Simulation summary

amorphous SiO2 with 4.1 OH per nm², reaction O-H* + Ru(EtCp)2 → O-Ru(EtCp)* + EtCpH (Ru(EtCp)2 = bis(ethylcyclopentadienyl)ruthenium) at a full inhibitor layer of octylphosphonic acid (bound by OctPO3H2 + OH* → PC8H18O3* + H2O; 4.1 per nm²), less one molecule per cell,, 1.45 nm² cell, gas at 10 Pa / transition-state theory on optB88-vdW//r2SCAN+rVV10 (remark: not checked against measurements; from a constrained structure, not a true saddle; one patch of a glass that a learned potential made; the reference layer relaxed to a lower form; the slab has a lower form; with estimated vibrations) / log10 of the rate constant of the reaction from the adsorbed state in s⁻¹ (250 °C) -21.4
hydroxylated monoclinic HfO2(-111) slab with a terminal OH density of 2.3 nm⁻² and a bridging OH density of 2.3 nm⁻², reaction O-H* + Ru(dmbd)(CO)3 → O-Ru(CO)3(dmbd·H)* (Ru(dmbd)(CO)3 = tricarbonyl(2,3-dimethylbutadiene)ruthenium), 1.31 nm² supercell, gas pressure 10 Pa / transition-state theory on rev-vdW-DF2//r2SCAN+rVV10 (remark: this method missed its lab check on sticking probabilities; a lower path may exist; with estimated vibrations) / log10 of the rate constant of the reaction from the adsorbed state in s⁻¹ (250 °C) -4.6
bare Ru(0001), reaction Ru(tmm)(CO)3 → Ru(tmm)(CO)2* + CO* (Ru(tmm)(CO)3 = tricarbonyl(trimethylenemethane)ruthenium) at a full inhibitor layer of acetone (bound by acetone → C3H5O* + ½ H2; 4.4 per nm²), less one molecule per cell,, 1.57 nm² cell, gas at 10 Pa / transition-state theory on optB88-vdW//r2SCAN+rVV10 (remark: not checked against measurements; a lower path may exist; from a constrained structure, not a true saddle; the inhibitors move aside, over an unknown barrier; the rate leaves out the wait in a deeper state, so may be far too fast; the top may be a constrained point on the way into the layer; with estimated vibrations) / log10 of the rate constant of the reaction from the adsorbed state in s⁻¹ (250 °C) 5.8
β-Si3N4(0001) with 6.0 OH and 6.0 NH per nm², reaction O-H* + Ru(EtCp)(dmpd) → O-Ru(dmpd)* + EtCpH (Ru(EtCp)(dmpd) = (2,4-dimethylpentadienyl)(ethylcyclopentadienyl)ruthenium), 1.50 nm² cell, gas at 10 Pa / transition-state theory on rev-vdW-DF2//r2SCAN+rVV10 (remark: this method missed its lab check on sticking probabilities; the slab has a lower form) / log10 of the rate constant of the reaction from the adsorbed state in s⁻¹ (250 °C) -2.1
amorphous MoO3 slab with a surface OH density of 4.1 per nm², modeling the native oxide on molybdenum, reaction O-[C4H12NSi]* + MoCl5 → O-MoCl4* + [C4H12NSi]Cl at a full inhibitor layer of bis(dimethylamino)dimethylsilane (bound by SiMe2(NMe2)2 + H* → SiC4H12N* + C2H7N; 2.0 per nm²), 1.46 nm² supercell, gas pressure 10 Pa / transition-state theory on optB88-vdW//r2SCAN+rVV10 (remark: not checked against measurements; a structure isn't fully relaxed; one patch of a glass that a learned potential made; with estimated vibrations) / log10 of the rate constant of the reaction from the adsorbed state in s⁻¹ (400 °C) 6.8
clean tungsten (110) surface, reaction Hf(OiPr)4 → Hf(OiPr)3* + OiPr* (Hf(OiPr)4 = tetraisopropoxohafnium) at a full inhibitor layer of butanethiol (bound by BuSH → C4H9S* + ½ H2; 6.1 per nm²), less one molecule per cell,, 1.48 nm² supercell, gas pressure 10 Pa / transition-state theory on optB88-vdW//r2SCAN+rVV10 (remark: not checked against measurements; from a constrained structure, not a true saddle; the reference layer relaxed to a lower form; with estimated vibrations) / log10 of the rate constant of the reaction from the adsorbed state in s⁻¹ (250 °C) -43.1
clean copper (110) surface, reaction Hf(NMe2)4 → Hf(NMe2)3* + NMe2* (Hf(NMe2)4 = tetrakis(dimethylamido)hafnium) at a full inhibitor layer of aniline (bound by aniline → C6H6N* + ½ H2; 3.7 per nm²), 1.08 nm² supercell, gas pressure 10 Pa / transition-state theory on optB88-vdW//r2SCAN+rVV10 (remark: not checked against measurements; an unconfirmed saddle; with estimated vibrations) / log10 of the rate constant of the reaction from the adsorbed state in s⁻¹ (250 °C) -15.0
bare WC(0001), W-terminated, reaction HfCp(NMe2)3 → Hf(NMe2)3* + C5H5* (HfCp(NMe2)3 = (cyclopentadienyl)tris(dimethylamido)hafnium), 0.88 nm² supercell, gas pressure 10 Pa / transition-state theory on optB88-vdW//r2SCAN+rVV10 (remark: r2SCAN+rVV10 missed its lab check on sticking probabilities; a higher saddle may lie on the way; crowded by its periodic images; with estimated vibrations) / log10 of the rate constant of the reaction from the adsorbed state in s⁻¹ (250 °C) -2.1
hydroxylated hexagonal La2O3(0001), with 10.0 OH per nm², reaction O-H* + MoCl5 → O-MoCl4* + HCl at a full inhibitor layer of butanethiol (bound by BuSH + OH* → C4H9S* + H2O; 5.8 per nm²), 1.20 nm² cell, gas at 10 Pa / transition-state theory on rev-vdW-DF2//r2SCAN+rVV10 (remark: not checked against measurements; from a constrained structure, not a true saddle; the slab has a lower form; the surface has many forms, and lower ones may exist; with estimated vibrations) / log10 of the rate constant of the reaction from the adsorbed state in s⁻¹ (400 °C) -24.1
model native oxide of W: a-WO3, 4.1 OH nm⁻², reaction O-[C5H13O2Si]* + HfCl4 → O-HfCl3* + [C5H13O2Si]Cl at a full inhibitor layer of trimethoxy(propyl)silane (bound by Si(nPr)(OMe)3 + H* → SiC5H13O2* + CH4O; 2.0 per nm²), 1.46 nm² supercell, gas pressure 10 Pa / transition-state theory on rev-vdW-DF2//r2SCAN+rVV10 (remark: not checked against measurements; from a constrained structure, not a true saddle; one patch of a glass that a learned potential made; with estimated vibrations) / log10 of the rate constant of the reaction from the adsorbed state in s⁻¹ (250 °C) -10.4
Si(100)-(2×1), with one H on each dimer atom, carrying the product of Mo(cht)(CO)3 → Mo(cht)(CO)2* + CO, reaction Mo(cht)(CO)2* + H2 → Mo(cht)(CO)(H2)* + CO, 1.18 nm² supercell, gas pressure 10 Pa / transition-state theory on optB88-vdW//r2SCAN+rVV10 (remark: not checked against measurements; the saddle may be that of another motion; with estimated vibrations) / log10 of the rate constant of the reaction from the adsorbed state in s⁻¹ (250 °C) -4.8
Mo(110) + (2×1)-O(3-fold hollow) at θ = 1/2, reaction [C4H9S]* + Ru(EtCp)2 → EtCp* + [C4H9S]Ru(EtCp) (Ru(EtCp)2 = bis(ethylcyclopentadienyl)ruthenium) at a full inhibitor layer of butanethiol (bound by BuSH → C4H9S* + ½ H2; 5.0 per nm²), less one molecule per cell,, 1.82 nm² supercell, gas pressure 10 Pa / transition-state theory on optB88-vdW//r2SCAN+rVV10 (remark: not checked against measurements; a higher saddle may lie on the way; from a constrained structure, not a true saddle; the reference layer relaxed to a lower form; with estimated vibrations) / log10 of the rate constant of the reaction from the adsorbed state in s⁻¹ (250 °C) -19.0
a-Ta2O5 with an OH site density of 4.7 sites/nm², reaction O-H* + MoCp2H2 → O-MoH2(C5H5)* + CpH (MoCp2H2 = bis(cyclopentadienyl)dihydridomolybdenum), 1.27 nm² supercell, gas pressure 10 Pa / transition-state theory on optB88-vdW//r2SCAN+rVV10 (remark: r2SCAN+rVV10 missed its lab check on sticking probabilities; one patch of a glass that a learned potential made; the slab has a lower form; with estimated vibrations) / log10 of the rate constant of the reaction from the adsorbed state in s⁻¹ (250 °C) -5.9
amorphous Si2N2O functionalized with NH2 at 1.7/nm², OH at 3.4/nm² and NH at 3.4/nm², reaction N-H* + RuCp2 → N-Ru(C5H5)* + CpH (RuCp2 = bis(cyclopentadienyl)ruthenium), 1.18 nm² supercell, gas pressure 10 Pa / transition-state theory on HSE06-D3(BJ)//r2SCAN+rVV10 (remark: r2SCAN+rVV10 missed its lab check on sticking probabilities; its edge-sharing tetrahedra may be unusually reactive; one patch of a glass that a learned potential made; the slab has a lower form; with estimated vibrations) / log10 of the rate constant of the reaction from the adsorbed state in s⁻¹ (250 °C) -10.9
clean TiN(100), reaction [C6H6N]* + ZrCp(NMe2)3 → NMe2* + [C6H6N]Zr(C5H5)(NMe2)2 (ZrCp(NMe2)3 = (cyclopentadienyl)tris(dimethylamido)zirconium) at a full inhibitor layer of aniline (bound by aniline → C6H6N* + ½ H2; 4.5 per nm²), 1.78 nm² supercell, gas pressure 10 Pa / transition-state theory on optB88-vdW//r2SCAN+rVV10 (remark: not checked against measurements; from a constrained structure, not a true saddle; its electronic state is in doubt; with estimated vibrations) / log10 of the rate constant of the reaction from the adsorbed state in s⁻¹ (250 °C) -47.5
bare NiAl(110), reaction Hf(NEtMe)4 → Hf(NEtMe)3* + NEtMe* (Hf(NEtMe)4 = tetrakis(ethylmethylamido)hafnium), 0.92 nm² cell, gas at 10 Pa / transition-state theory on optB88-vdW//r2SCAN+rVV10 (remark: r2SCAN+rVV10 missed its lab check on sticking probabilities; crowded by its periodic images) / log10 of the rate constant of the reaction from the adsorbed state in s⁻¹ (250 °C) 7.1